- ZnCdMgSe3 (space group Imm2): r²SCAN cell parameter a 4.167 angstrom, b 4.173 angstrom, unit-cell edge length c 17.85 angstrom, density 4.698 g/cm3, average nearest-neighbor distance 2.534 angstrom, average distance between Se and its 4 nearest neighbours 2.563 angstrom
- AuLiC2 (space group P-6m2): r²SCAN cell parameter a 3.785 angstrom, unit-cell edge length c 5.201 angstrom, density 5.867 g/cm3, average nearest-neighbor distance 1.683 angstrom